fluorinated m-HfO2 (001) with bridging F at 7.6 per nm², recoil ejection of Hf from the surface, kick 25° from the outward normal at a random open azimuth to the Hf atom, which has 4 Hf-O and 2 Hf-F bonds to the surface and lies 1.13 Å below the highest atom, 1.06 nm² cell at 0 K, one trajectory after a recoil of 30.67 eV, the departing fragment being the kicked atoms with any ligands that hung on them, less any that have broken away by r²SCAN molecular dynamics (remark: may be off, as the trajectory didn't conserve energy well) => upward displacement of the departing fragment at t = 10.81 fs 0.56 Å, upward displacement of the departing fragment at t = 20.74 fs 1.04 Å, upward displacement of the departing fragment at t = 31.24 fs 1.53 Å, upward displacement of the departing fragment at t = 42.74 fs 2.01 Å, upward displacement of the departing fragment at t = 57.71 fs 2.56 Å, upward displacement of the departing fragment at t = 72.68 fs 3.02 Å
non-crystalline InGaZnO4 with OH, rearranged, then with added HF at an areal density of 0.9 nm⁻², recoil ejection of GaF from the surface, simulated at 0 K in a 1.16 nm² cell, one trajectory: GaF (4 Ga-O bonds to the surface, Ga 1.70 Å below the highest atom) kicked as a whole along the outward normal with 13.96 eV, the departing fragment being the kicked atoms plus any ligands held on them, less any that have broken away by r²SCAN molecular dynamics (remark: a learned potential made the glass) => upward displacement of the departing fragment at t = 10.3 fs 0.56 Å, upward displacement of the departing fragment at t = 19.3 fs 1.01 Å, upward displacement of the departing fragment at t = 31.3 fs 1.56 Å, upward displacement of the departing fragment at t = 43.3 fs 2.03 Å, upward displacement of the departing fragment at t = 58.3 fs 2.52 Å, upward displacement of the departing fragment at t = 76.3 fs 3.04 Å
fluorinated α-Al2O3(0001) slab with 15.3 nm⁻² bridging F, recoil ejection of Al from the surface, kick along the outward normal to the Al atom, which has 6 Al-O bonds to the surface and lies 2.89 Å below the highest atom, 1.37 nm² cell at 0 K, one trajectory after a recoil of 16.96 eV, the departing fragment being the kicked atoms with any ligands that hung on them, less any that have broken away by r²SCAN molecular dynamics => upward displacement of the departing fragment at t = 50.58 fs 3.54 Å, upward displacement of the departing fragment at t = 80.56 fs 4.03 Å, upward displacement of the departing fragment at t = 107.56 fs 4.51 Å, upward displacement of the departing fragment at t = 128.56 fs 5.08 Å, upward displacement of the departing fragment at t = 143.55 fs 5.51 Å
Si(110) surface capped with one H per outermost atom and then modified by adding HCl at an areal density of 4.8 nm⁻², recoil ejection of Cl from the surface, kick along the outward normal to the Cl atom, which has 1 Cl-Si bond to the surface and is outermost, 1.25 nm² cell at 0 K, one trajectory after a recoil of 4.766 eV, the departing fragment being the kicked atoms with any ligands that hung on them, less any that have broken away by r²SCAN molecular dynamics => upward displacement of the departing fragment at t = 10.27 fs 0.51 Å, upward displacement of the departing fragment at t = 22.5 fs 1.04 Å, upward displacement of the departing fragment at t = 37.9 fs 1.55 Å, upward displacement of the departing fragment at t = 62.1 fs 2.02 Å, upward displacement of the departing fragment at t = 106.1 fs 2.52 Å, upward displacement of the departing fragment at t = 178.22 fs 3.02 Å